Computed values

| formula | space group | system | theory | remark | result |
|---|---|---|---|---|---|
| Al(CH₃CH(CH₂)CH₃)2Cl/Ni₂Al₃(10-11) (Al-terminated) | - | - | rev-vdW-DF2 | - | shortest bond from adsorbate Al to surface Al 2.67 Å; shortest bond from adsorbate Cl to surface Al 2.35 Å; Al-C bond length within the adsorbate 2.00 Å; C-C bond length within the adsorbate 1.53 Å; Al-Cl bond length within the adsorbate 2.41 Å |
| amorphous In-Ga-Zn-O (In:Ga:Zn = 2:3:1) | - | O atom (bonded to 2 In, 1 Ga and 1 Zn; 3.39 Å from the defect) at interstitial H (charge -1; as H on metal; nearest metals Zn at 1.6 Å, Ga at 1.7 Å, Ga at 3.2 Å, Ga at 3.5 Å and Zn at 3.6 Å) | r2SCAN meta-GGA | not checked against measurements; a learned potential made the glass; usually not the lowest form at this charge; without the cell's charged background, about 0.2 eV higher per unit of positive charge; with the core hole its sign may differ | initial-state O 1s binding-energy shift (relative to its element's mean in the defect-free film) 0.19 eV; initial-state O 1s binding-energy shift (relative to the same atom without the defect) 0.45 eV |
| amorphous In-Ga-Zn-O (In:Ga:Zn = 3:1:1) | - | In atom (bonded to 6 O; 3.85 Å from the defect) at an O vacancy holding one H (charge -1; as H on metal; the missing O was bonded to 2 In and 2 Zn; nearest metals Zn at 1.8 Å, Zn at 1.9 Å, In at 2.1 Å, In at 2.6 Å and Zn at 3.7 Å) | r2SCAN meta-GGA | such values missed their lab check, which had only other elements; a learned potential made the glass; it may ionize in a larger cell; metals trap two of the electrons, and in HSE06 such forms are almost never as stable as charge +1 | quadrupole coupling C_Q of ¹¹⁵In 127 MHz; field-gradient asymmetry η 0.79 |
| a free-standing (001) film of 6 cation layers cut from monoclinic (P21/c) Hf0.5Zr0.5O2 | - | Hf and Zr in alternate planes, 2×1 cell, bare, doped with 1 Si for Hf per 53 Å² cell, dopants in the middle layers | one-shot HSE06 on r2SCAN+rVV10 orbitals and geometries | not checked against measurements | solution energy (taking up α-cristobalite and giving off monoclinic HfO2) 1.514 eV per Si |
| reconstructed a-Al₂O₃ surface with OH, further modified with 5.4 HF per nm² | - | recoil ejection of H2O from the surface, 1.136 eV recoil of H₂O as a whole along the outward surface normal, no covalent bonds to the surface, O 0.96 Å below the highest atom, 1.11 nm² cell, 0 K, single trajectory | r2SCAN molecular dynamics | may be off, as the trajectory didn't conserve energy well; a learned potential made the glass | force pulling the H2O back (at 16.3 fs) 0.60 eV/Å; force pulling the H2O back (at 32.8 fs) 0.33 eV/Å; force pulling the H2O back (at 52.3 fs) 0.21 eV/Å; force pulling the H2O back (at 74.8 fs) 0.20 eV/Å; force pulling the H2O back (at 98.8 fs) 0.14 eV/Å; force pulling the H2O back (at 125.8 fs) 0.15 eV/Å |
| dimolybdenum nitride (Mo₂N) | I4₁/amd | isolated 0.85 nm thick (100) slab, conduction along [010] at 300 K, 4 atomic planes thick | r2SCAN meta-GGA | not checked against measurements | ballistic conductance per width (Fermi level shifted by -0.2 eV) 7.88 G₀/nm; ballistic conductance per width (Fermi level shifted by -0.1 eV) 6.28 G₀/nm; ballistic conductance per width (Fermi level shifted by +0.1 eV) 6.14 G₀/nm; ballistic conductance per width (Fermi level shifted by +0.2 eV) 6.89 G₀/nm |
| gaseous GeH3(iBu) | - | name: isobutylgermane | binary-encounter-Bethe (BEB) theory on G0W0 levels//ωB97X-D3(BJ) | not checked against measurements | electron-impact ionization rate coefficient (Maxwellian electrons, kT = 2 eV) 3e-16 m³/s; electron-impact ionization rate coefficient (Maxwellian electrons, kT = 3 eV) 2.9e-15 m³/s; electron-impact ionization rate coefficient (Maxwellian electrons, kT = 5 eV) 2.1e-14 m³/s; electron-impact ionization rate coefficient (Maxwellian electrons, kT = 10 eV) 1.2e-13 m³/s |
| amorphous Ga-Zn-O with Ga:Zn = 5:1 | - | O atom (bonded to 2 Ga and 1 Zn; 3.68 Å from the defect) at an O vacancy holding one H (charge -1; as H on metal; the missing O was bonded to 2 Ga and 2 Zn; nearest metals Zn at 1.6 Å, Ga at 1.8 Å, Ga at 2.1 Å, Zn at 2.2 Å and Ga at 3.2 Å) | r2SCAN meta-GGA | not checked against measurements; a learned potential made the glass; metals trap two of the electrons; without the cell's charged background, about 0.2 eV higher per unit of positive charge; with the core hole its sign may differ | initial-state O 1s binding-energy shift (relative to its element's mean in the defect-free film) -0.52 eV; initial-state O 1s binding-energy shift (relative to the same atom without the defect) -0.19 eV |
| zinc-blende gallium monophosphide | F-43m | Ir_Ga defect, net magnetization 3 μB (q = -1), 2 μB (q = -2) | HSE06 hybrid DFT | the spin is unsure; such energies were too low in their lab check | vertical emission energy if radiative (electron capture at charge -1) 0.21 eV; vertical photoionization energy (electron release from charge -2) 0.62 eV; vertical emission energy if radiative (hole capture at charge -2) 1.63 eV; vertical photoionization energy (hole release from charge -1) 2.05 eV |
| aqueous conversion of [B(C6H5O7)(OH)]⁻ (tetrahedral, singlet, ligand bound by 1 alcohol O and 2 carboxyl O, protonated at carboxyl O) to [B(C6H6O7)(OH)2]⁻ (tetrahedral, singlet, ligand bound by 1 alcohol O and 1 carboxyl O, protonated at carboxyl O ×2) | - | balanced by liquid water; ligand, in any protonation state: citrate | PBE0-D3(BJ)/SMD//B3LYP-D4 with no outer waters | not checked against measurements | standard Gibbs energy change at 25 °C 27.5 kJ/mol |
| the reaction CH3C(CH2)NCHCHNC(CH3)CH3* → CH3C(CH3)NCHCHN* + CH3CCH2* on Al-terminated NiAl(100) | - | - | rev-vdW-DF2 | the barrier may be too low, as DFT didn't follow the whole path | C-N distance in the transition state (breaking bond) 2.50 Å; magnitude of the transition state's imaginary frequency (rigid slab) 167 cm-1; net Bader charge on the adsorbate in the transition state -3.93 e; zero-point correction to the forward barrier -0.10 eV |
| Sc-doped polar orthorhombic ZrO₂ (Pca2₁) with Sc on 12.5% of cation sites and charge-compensating vacancies on 3.12% of O sites | - | ε = 0% (biaxial), (111) film, Zr₂₈Sc₄O₆₂ SQS supercell, uniform P reversal, oxygen moving across the cation planes via a Pbcm structure | GGA-PBEsol | not checked against measurements; the polar phase is strongly distorted | switching barrier 164.2 meV per formula unit; energy of the reversed state relative to the start, with the dopants left in place 12.8 meV per formula unit; spontaneous polarization (half the charge switched along c) 74.3 μC/cm² |
| amorphous HfO₂/amorphous InGaZn₄O₇ heterostructure | - | Hf atom (bonded to 6 O at 1.92 to 2.41 Å; 2.5 Å from the defect's centre; 0.6 Å into the amorphous HfO2 from the interface) at an O vacancy with added NH (charge +6; 1.6 Å into the amorphous InGaZn4O7 from the interface) in a stack | PBEsol ΔSCF on HSE06 geometries | atoms' shifts narrowly missed their lab check; one small model of the interface; includes a wider rearrangement of the stack; an unsure alignment; atoms move off their sites; the passivant doesn't stay bonded at the defect; the frozen core made Hf's shifts 21% too large in test molecules | core-level Hf 4f binding-energy shift (relative to the same atom without the defect) 0.34 eV; initial-state part of the Hf 4f shift (relative to the same atom without the defect) 0.30 eV; final-state (screening) part of the Hf 4f shift (relative to the same atom without the defect) 0.04 eV |
| reaction Ru(C6H6)(chd)* → Ru(cyclo[CH2CHCHCHCHCH])(C6H6)* + H* on Al-terminated RuAl(100) precovered with 1.9 CH3CH(CH2)CH3 per nm² | - | 1.61 nm² cell, chd: 1,3-cyclohexadiene | RPBE//rev-vdW-DF2 | it binds differently on the clean surface | energy of the transition state less that on the clean surface, both relative to the gas 0.59 eV |
| elemental ruthenium (Ru) | P6₃/mmc | Pt randomly substituted for Ru, 3.1 defects per 100 lattice sites, static lattice, directionally averaged | PBEsol + Kubo-Greenwood | - | residual resistivity 3.3 μΩ cm; residual resistivity per defect concentration 1.1 μΩ cm per % of sites |
| isolated Co atom on substrate-free 1H-MoSe₂ single layer with two side-by-side through-thickness Se divacancies | - | - | r2SCAN+rVV10 | not checked against measurements; the path didn't fully converge; assumes that the spin changes freely; leaving the opening costs more | barrier to pass through the sheet from where it lands 1.12 eV; barrier to pass through the sheet from its deepest site 1.18 eV |
| reaction Ti(N(CH3)2)2(NH)Cl2* + H* → Ti(N(CH3)2)2(NH)Cl* + HCl* on N/Ti-terminated TiN(100) | - | - | optB88-vdW//rev-vdW-DF2 | the same calculation in rev-vdW-DF2 missed its lab check; the path's real top is probably higher; only an estimate, as no saddle converged; a reactant or product has no intact minimum | activation barrier from the separately adsorbed reactants 2.17 eV |
| the aqueous cleavage of the Al-O bond of AlF2(H2O)-OAl(OH)2(H2O) (a cluster model of Al2O3) by OH⁻ | - | 3 further explicit waters, etchant at 1 mol/L, hydrolysis | PBE0-D3(BJ)/SMD//B3LYP-D4 | this method missed its lab check; the metal has fewer neighbors than in many solids, so may react far more easily than its film; the metal may hold too few waters; ωB97M-V's barriers on metals are below measured ones; forms with a further bridge, which can be much lower, were left out | Gibbs energy barrier at 25 °C (largest rise from the reactants or any minimum reached first) 10.5 kJ/mol; log10 of the Eyring rate per bond in s⁻¹ (25 °C, 1 mol/L of etchant) 11.0 |
| neutral Si–O bond hydrolysis in Si(OH)₂F–OSi(OH)₃ (SiO₂ cluster model) in water | - | 1 extra explicit H2O, pure water, associative mechanism | r2SCAN-D4/SMD//B3LYP-D4 | this method missed its lab check | Gibbs energy of the reactant complex relative to the separated reactants (25 °C) -2.6 kJ/mol; Gibbs energy of the first transition state relative to the separated reactants (Si-O forms, 25 °C) 37.6 kJ/mol; Gibbs energy of the first intermediate relative to the separated reactants (adduct, 25 °C) 31.7 kJ/mol; Gibbs energy of the second transition state relative to the separated reactants (2 H transfers, 25 °C) 65.8 kJ/mol; Gibbs energy of the second intermediate relative to the separated reactants (adduct, 25 °C) 48.5 kJ/mol; Gibbs energy of the product complex relative to the separated reactants (25 °C) 19.4 kJ/mol |
| (110) face of bare tantalum | - | ordered monolayer of the phosphonic acid C11H25O3P (R-PO(OH)2 → RPO3H* + ½ H2, R = undecyl), grafting density 4.35 molecules/nm², 1 per simulation cell | optB88-vdW on rev-vdW-DF2 geometries | not checked against measurements; noisy by about 0.05 eV | work function of the uncoated surface 4.99 eV |
| zircon-type hafnium(IV) silicate | - | (La_Hf + N_O) complex, charge 0, Cs symmetry, local vibrational mode: the only one, mainly a stretch of Si-N, in a phonon gap | HSE06 at r2SCAN's lattice | its lab check passed, but had no case like this | harmonic wavenumber 814 cm-1 |
| amorphous In-Ga-Zn-O (In:Ga:Zn = 3:1:2) | - | Zn atom (bonded to 4 O; 3.01 Å from the defect) at two interstitial H from a split H2 (charge 0; as one H on metal and a hydroxyl; the metals nearest to either H are Zn at 1.6 Å, Zn at 1.9 Å, Ga at 2.3 Å, Zn at 2.5 Å and In at 2.7 Å) | HSE06 on r2SCAN geometries | such values missed their lab check; a learned potential made the glass; includes a lasting rearrangement of the glass | quadrupole coupling C_Q of ⁶⁷Zn -25.4 MHz |
| nitridated SiO₂ on Si₀.₇₅Ge₀.₂₅(110) strained to Si | - | O atom (bonded to 2 Si at 1.62 Å with an angle of 128°; 3.1 Å from the defect's centre; 2.1 Å into the amorphous SiO2 from the interface) at an N dangling bond (backed by two Si) with O in place of the N (charge 0; 0.1 Å into the amorphous SiO2 from the interface) in a stack | HSE06 ΔSCF | atoms' shifts narrowly missed their lab check; one small model of the interface | core-level O 1s binding-energy shift (relative to the same atom without the defect) -0.26 eV |
| H-passivated Ge(100)-2×1 surface made up of H–Ge–Ge–H dimers | - | band of the wag of CH2 bonded to C and N (mixed with the umbrella of CH3 bonded to C; 3 modes per cell) at the reacting site after the step Ge-H* + Hf(NEtMe)4 → Ge-Hf(NEtMe)3* + HNEtMe, 1.3 nm² per periodic cell | GGA-PBEsol | not checked against measurements; the product may have lower forms | infrared intensity (per cell, field normal to the surface) 4.4 km/mol |